Calculated properties

At the r2SCAN level, cubic YNi2 (space group #227) shows a shortest Ni–Ni distance of 2.52 Å and an Y–Ni nearest-neighbor distance of 2.95 Å.